DFT results

Formula	Symmetry	System	Theory	Remark	ω_max(Γ) [1/cm]
L12 Ir3Ti	Pm-3m	+1% (001) biaxial strain	DFT (PBEsol)	without LO-TO splitting	215
Cu2GeTe3	Imm2	-1.5% uniaxial strain along [001]	PET-OMat-S (machine-learned potential)	without LO-TO splitting	208
GaRhS	Pmn21	+2% [010] uniaxial strain, lateral dimensions fixed	PET-MAD-S 1.6 (machine-learned potential)	without LO-TO splitting	378
W5Nb3	Pmm2	-	DFT (PBEsol)	without LO-TO splitting	280
MnFeZn4	P4/mmm	+1.6% uniaxial strain along [100], other dimensions held	PET-OMat-S (machine-learned potential)	without LO-TO splitting	223
SnTiS3Te	P3m1	-	rVV10	without LO-TO splitting	326
HgMnMg2Te4	P3m1	-	HSE06 hybrid DFT	not the ground state; without LO-TO splitting	268
TiSiC2	P3m1	at 12 GPa	DFT (PBEsol)	without LO-TO splitting	795